| crystal | space group | functional | volume [Å³/atom] |
|---|---|---|---|
| tetragonal Hf2Zn | I4/mmm | LDA | 18.4 |